Computed values

At the r2SCAN+U level, CoLaMnO7Sr2 [Cm, #8] shows a Sr-projected ⟨ωph⟩ of 145 1/cm, a La-projected ⟨ωph⟩ of 131 1/cm, a Co-projected ⟨ωph⟩ of 292 1/cm, a Mn-projected ⟨ωph⟩ of 303 1/cm and an O-projected ⟨ωph⟩ of 344 1/cm.
According to r2SCAN+U, F6Fe2Rb [Pnma, #62] has a Rb-projected ⟨ωph⟩ of 63 1/cm, a Fe-projected ⟨ωph⟩ of 245 1/cm and a F-projected ⟨ωph⟩ of 277 1/cm.
According to r²SCAN, AlCrO6Pd [P4_2nm, #102] has a Pd-projected ⟨ωph⟩ of 275 1/cm, an Al-projected ⟨ωph⟩ of 393 1/cm, a Cr-projected ⟨ωph⟩ of 318 1/cm and an O-projected ⟨ωph⟩ of 499 1/cm.
According to r²SCAN, Bi2ClO4Yb [P4/mmm, #123] has an Yb-projected ⟨ωph⟩ of 126 1/cm, a Bi-projected ⟨ωph⟩ of 116 1/cm, an O-projected ⟨ωph⟩ of 401 1/cm and a Cl-projected ⟨ωph⟩ of 121 1/cm.
At the r²SCAN level, Al8CaMn4 [I4/mmm, #139] shows a Ca-projected ⟨ωph⟩ of 189 1/cm, a Mn-projected ⟨ωph⟩ of 204 1/cm and an Al-projected ⟨ωph⟩ of 249 1/cm.
According to r²SCAN, Cs2I6O18Ti [R-3, #148] has a Cs-projected ⟨ωph⟩ of 69 1/cm, a Ti-projected ⟨ωph⟩ of 304 1/cm, an I-projected ⟨ωph⟩ of 190 1/cm and an O-projected ⟨ωph⟩ of 397 1/cm.
According to r2SCAN+U+rVV10, F4Fe [P2_1/c, #14] has a Fe-projected ⟨ωph⟩ of 328 1/cm and a F-projected ⟨ωph⟩ of 313 1/cm.
According to r²SCAN, ScVO4 [P2/c] has a Sc-projected ⟨ωph⟩ of 242 1/cm, a V-projected ⟨ωph⟩ of 358 1/cm and an O-projected ⟨ωph⟩ of 451 1/cm.
At the r2SCAN+rVV10 level, BiCaLi [Pnma, #62] shows a Li-projected ⟨ωph⟩ of 304 1/cm, a Ca-projected ⟨ωph⟩ of 148 1/cm and a Bi-projected ⟨ωph⟩ of 72 1/cm.
At the r²SCAN level, C14 ZrAl2 [P63/mmc] shows a Zr-projected ⟨ωph⟩ of 167 1/cm and an Al-projected ⟨ωph⟩ of 281 1/cm.
According to r²SCAN, Ba2Cu3O6Tm [P4/mmm, #123] has a first moment of the normalized phonon density of states of 263 1/cm, a Debye temperature θD from the average phonon frequency of 505 K, a width of the widest forbidden frequency range between phonon bands of 0 1/cm, a vibrational zero-point energy of 49.0 meV per atom and a specific heat cv at 298 K of 0.348 J g⁻¹ K⁻¹.
According to r2SCAN+rVV10, I3IrTe6 [R-3c, #167] has an Ir-projected ⟨ωph⟩ of 139 1/cm, a Te-projected ⟨ωph⟩ of 117 1/cm and an I-projected ⟨ωph⟩ of 67 1/cm.